compound, system, method, remark, log10 of the uptake rate on W(110) over that on Si3N4 (150 °C), log10 of the uptake rate on W(110) over that on Si3N4 (250 °C), log10 of the uptake rate on W(110) over that on Si3N4 (350 °C)
bare W(110) versus amorphous Si3N4 with surface densities of 4.3 nm⁻² NH2 and 4.3 nm⁻² NH, "initial uptake of bis(ethylbenzene)molybdenum after the inhibitor acetic acid (100 Pa; a full layer wherever it stays), precursor pressure at the surface 10 Pa", transition-state theory on rev-vdW-DF2//r2SCAN+rVV10 (no better than guessing on published processes), "this method missed its lab check on sticking probabilities; first steps on ideal surfaces, not a film's selectivity; one patch of a glass that a learned potential made; the slab has a lower form; this approach missed its lab check on selectivity; uptake on Si3N4 is rough; uptake on W(110) is rough", 5.2, 4.2, 3.6